Calculated properties

## Sc/Ta co-doped tetragonal HfO₂ (P42/nmc) with 6.25% Sc and 6.25% Ta on the cation sites, σ = 0, single SQS configuration, Hf₂₈Sc₂Ta₂O₆₄
r²SCAN results
remark: not checked against measurements; the tetragonal cell is distorted, and is tetragonal only on average; the cell is held, and may deform if free
one third of the trace of the optical dielectric tensor: 4.76

## zinc oxide, Mg_Zn defect, neutral charge state
GGA-PBEsol results
on-site force constant of Mg along the softest direction: 12.2 eV/Å²
on-site force constant of Mg along the intermediate principal axis: 13.2 eV/Å²
on-site force constant of Mg along the stiffest direction: 13.2 eV/Å²

## P at the Σ9 (221)[11̄0] symmetric tilt grain boundary in fcc Cu, occupying Cu lattice sites, 1.3 solutes per nm²
PBEsol + Landauer transport results
remark: the same calculation in r2SCAN missed its lab check on pure metals' clean boundaries; may not be converged
solute contribution to the specific grain boundary resistance: 0.070 fΩ m²
areal resistance: 0.316 fΩ m²
electron reflection coefficient R (mean): 26.5 %
Landauer conductance per unit area: 0.8380 ×10¹⁵ S/m²

## the reaction SiFN(CH3)2* → N(CH3)2* + SiF* on Si-terminated tetragonal MoSi2(112)
r²SCAN+rVV10//rev-vdW-DF2 results
remark: not checked against measurements; the surface itself rearranges
ΔE of reaction with adsorbates at infinite separation: 0.17 eV

## SiMe3F adsorbed on bare W(110), associative (non-dissociative) adsorption at 0.88 nm⁻²
vdW-DF2 results
remark: the same calculation in r2SCAN+rVV10 missed its lab check
binding energy to the surface (negative if bound): -0.45 eV

## a single Fe adatom on bare TiN(100)
r²SCAN+rVV10 results
remark: this method missed its lab check on metal adatoms; the program warned about an electronic state
energy of adsorption from the free atom (negative for stable adsorption): -2.576 eV

## In-Zn-O in the amorphous phase (In:Zn at. ratio 1:3), Zn atom (bonded to 4 O at 1.93 to 2.08 Å), defect-free, melt-quenched sample 1
HSE06 on r²SCAN geometries results
remark: such values missed their lab check; a learned potential made the glass
⁶⁷Zn quadrupolar coupling constant C_Q: -21.1 MHz

## gas-phase dissociative ionization e⁻ + IrMe3 → IrMe2 + CH3⁺ + 2 e⁻
B2GP-PLYP-D3(BJ)//ωB97X-D3(BJ) results
remark: not checked against measurements
0 K thermochemical threshold energy: 12.48 eV

## clean Si(001)-(2×1) surface, reaction Si3H8(g) → SiH(SiH3)2* + H* (dissociative adsorption) at neighbouring atoms of two dimers in one row (bare Ge and bare Ge), periodic surface cell, 2.36 nm²
transition-state theory on r²SCAN+rVV10 results
remark: this method missed its lab check on barriers; a state with two lone dangling bonds may have a lower, spin-polarized form
log₁₀ of the rate of crossing the barrier from the gas, per free site, in s⁻¹, at p = 1 Torr and T = 400 °C: 1.7
log₁₀ of the rate of crossing the barrier from the gas, per free site, in s⁻¹, at p = 1 Torr and T = 600 °C: 1.4
log₁₀ of the rate of crossing the barrier from the gas, per free site, in s⁻¹, at p = 1 Torr and T = 800 °C: 1.4
log₁₀ of the rate of crossing the barrier from the gas, per free site, in s⁻¹, at p = 1 Torr and T = 1000 °C: 1.3
common logarithm of the rate constant in s⁻¹ for the adsorbed reactant to cross the barrier at 400 °C: 8.7
common logarithm of the rate constant in s⁻¹ for the adsorbed reactant to cross the barrier at 600 °C: 9.5

## protolytic elimination of HCl from MoCl₅ + HI to form MoCl₄I in the gas phase
PW6B95-D3(BJ)//ωB97X-D3(BJ) results
remark: the same calculation in ωB97M-V missed its lab check on activation energies
activation enthalpy at 298 K relative to the separated reactants on the doublet surface: 13.8 kJ mol⁻¹

## SiH₂ on Ru(0001)
r²SCAN+rVV10//rev-vdW-DF2 results
remark: the same calculation in rev-vdW-DF2 missed its lab check
formation energy relative to SiH₄(g) and H₂(g): -2.38 eV

## a-Al₂O₃ with an OH site density of 7.2 sites/nm², reaction [C6H5N]H* + MoO2Br2 → [C6H5N]MoO2Br* + HBr at a full inhibitor layer of aniline (bound by aniline + OH* → C6H6N* + H2O; 4.5 per nm²), less one molecule per cell,, surface cell area 1.11 nm², p = 10 Pa
transition-state theory on optB88-vdW//r²SCAN+rVV10 results
remark: not checked against measurements; one patch of a glass that a learned potential made; the slab has a lower form; with estimated vibrations
lg(r_net / s⁻¹) per site, competing pathways excluded, T = 250 °C: -3.6
lg(r_net / s⁻¹) per site, competing pathways excluded, T = 400 °C: -3.0
lg(r_net / s⁻¹) per site, competing pathways excluded, T = 550 °C: -2.6

## a-SiO₂ terminated by OH at an areal density of 4.1 nm⁻², band of the antisymmetric C-H stretch of CH2 bonded to C and Si (mixed with the antisymmetric C-H stretch of CH2 bonded to two C; one mode per cell) at the reacting site after the step O-H* + Si(nPr)(OMe)3 → O-Si(nPr)(OMe)2* + MeOH, supercell cross-section 1.5 nm²
GGA-PBEsol results
remark: not checked against measurements; one small patch, and a learned potential made the glass; the product may have lower forms; rough, from few k-points
absolute IR intensity A per cell (E ∥ surface, both directions summed): 4.1 km/mol

## atomic Al adsorbed on Al-terminated γ-TiAl(110)
rev-vdW-DF2 results
remark: this method missed its lab check
ΔEf (reference: Al(s)): 0.23 eV

## amorphous InGaZnO4 (cooled at 270 K/ps), O atom (bonded to 1 In, 1 Ga and 2 Zn; to 1 Ga and 2 Zn without the defect; 2.69 Å from the defect) at interstitial H (charge -1; as H on metal; nearest metals Zn at 1.6 Å, In at 1.9 Å, Zn at 2.9 Å, In at 3.1 Å and Ga at 3.2 Å)
LAK on r²SCAN geometries results
remark: such values missed their lab check; a learned potential made the glass; usually not the lowest form at this charge
oxygen-17 quadrupolar coupling C_Q: -4.10 MHz

## amorphous Ga-Zn oxide (Ga:Zn = 2:1), Zn atom (bonded to 4 O; 3.98 Å from the defect) at an O vacancy holding one H (charge +1; as H on metal; the missing O was bonded to 2 Ga and 2 Zn; nearest metals Ga at 1.8 Å, Zn at 2.1 Å, Ga at 2.4 Å, Zn at 2.6 Å and Ga at 3.4 Å)
r²SCAN results
remark: such values missed their lab check; a learned potential made the glass
⁶⁷Zn quadrupolar coupling constant C_Q: -7.3 MHz
η (EFG): 0.67